DFT results

[r²SCAN molecular dynamics] (-111) surface of monoclinic HfO2, originally clean, then Cl-substituted (O replaced by 2 Cl, 3.1 per nm²), recoil ejection of Hf from the surface, kick along the outward normal to the Hf atom, which has 5 Hf-O and 1 Hf-Cl bonds to the surface and lies 2.63 Å below the highest atom, 1.31 nm² cell at 0 K, one trajectory after a recoil of 22.56 eV, the departing fragment being the kicked atoms with any ligands that hung on them, less any that have broken away (remark: may be off, as the trajectory didn't conserve energy well): upward displacement of the departing fragment at t = 109.86 fs = 3.54 Å, upward displacement of the departing fragment at t = 137.34 fs = 4.00 Å, upward displacement of the departing fragment at t = 183.61 fs = 4.50 Å, upward displacement of the departing fragment at t = 259.21 fs = 5.00 Å, upward displacement of the departing fragment at t = 321.28 fs = 5.52 Å, upward displacement of the departing fragment at t = 391.73 fs = 6.01 Å